Computed values

Crystal & Case & Method & Remark & Result \\
\hline
*BH$_2$N(C(CH$_3$)(NCH$_3$))(CH$_3$) → *BHN(C(CH$_3$)(NCH$_3$))(CH$_3$) + *H over Ru(10$\bar{1}$5) & - & harmonic transition-state theory on rev-vdW-DF2 & this method missed its lab check on barriers; a lower, chelated state may have been missed & log10 of the forward rate coefficient in s⁻¹ at 200 °C 12.3; log10 of the forward rate coefficient in s⁻¹ at 300 °C 12.4; log10 of the forward rate coefficient in s⁻¹ at 400 °C 12.5 \\
elementary step MoOCl$_4$* → MoCl$_4$* + O* on CH$_3$-covered Mo(321) with 7.2 preadsorbed CH$_3$ per nm² & simulation cell of 1.11 nm² in the surface plane & harmonic transition-state theory on optB88-vdW//rev-vdW-DF2 & the same calculation in rev-vdW-DF2 missed its lab check on clean surfaces' barriers; the layer rearranges into a higher form than its reference, and a lower one may exist; the barrier may be too high, as the path starts above the reactants' lowest state; the search may have missed a lower arrangement of the layer; may be too fast, as any rise to the separated fragments isn't counted & log10 of the forward rate coefficient in s⁻¹ at 200 °C -1.9; log10 of the forward rate coefficient in s⁻¹ at 300 °C 0.9; log10 of the forward rate coefficient in s⁻¹ at 400 °C 2.8 \\
reaction Ir(C2H4)2(acac)* → Ir(CH3C(O)CC(CH3)O)(C2H4)2* + H* on Ir(111) precovered with 5.6 CO per nm² & 1.61 nm² cell, acac: acetylacetonate & harmonic transition-state theory on optB88-vdW//rev-vdW-DF2 & the same calculation in rev-vdW-DF2 missed its lab check on clean surfaces' barriers; the barrier may be too high, as the path starts above the reactants' lowest state; may be too fast, as any rise to the separated fragments isn't counted & log10 of the forward rate coefficient in s⁻¹ at 200 °C 1.8; log10 of the forward rate coefficient in s⁻¹ at 300 °C 3.7; log10 of the forward rate coefficient in s⁻¹ at 400 °C 5.0; log10 of the unblocked reaction probability per gas-surface encounter at 300 °C (no blocking by the layer) -2.2 \\
CH$_3$CH$_2$OH* dissociation into CH$_3$CHOH* + H* on the Rh(111) surface at an acac coverage of 1.9 nm⁻² & 1.57 nm² cell, acac: acetylacetonate & harmonic transition-state theory on r2SCAN+rVV10//rev-vdW-DF2 & the same calculation in rev-vdW-DF2 missed its lab check on clean surfaces' barriers; the slab's lower magnetic state isn't used & log10 of the forward rate coefficient in s⁻¹ at 200 °C 4.8; log10 of the forward rate coefficient in s⁻¹ at 300 °C 6.2; log10 of the forward rate coefficient in s⁻¹ at 400 °C 7.2; lg(k$_{rev}$/s⁻¹) at 300 °C, site-normalised, unit coverages 7.5 \\
the reaction Ni(CH2CHCH2)(Cp)* → Ni(Cp)* + CH2CHCH2* on Al/Ni-terminated NiAl(110) precovered with 2.1 CH3CH(CH2)CH3 per nm² & 0.94 nm² cell & harmonic transition-state theory on RPBE//rev-vdW-DF2 & the path may rise further; only an estimate, as no saddle converged; may be too fast, as any rise to the separated fragments isn't counted; the reactant is unbound in this method, so this means little & log10 of the forward rate coefficient in s⁻¹ at 200 °C -0.7; log10 of the forward rate coefficient in s⁻¹ at 300 °C 1.5; log10 of the forward rate coefficient in s⁻¹ at 400 °C 3.1 \\